## LaCdIn<sub>5</sub> (No. 123)
GGA-PBEsol results
volume: 26.2 Å³/atom